Computed values

1. cubic CuCl(110)/C-type Gd2O3(110) stack: r²SCAN+rVV10 work of separation W_sep 1.16 J/m2, shortest interatomic distance across the interface 1.84 angstrom, interface dipole potential 2.81 eV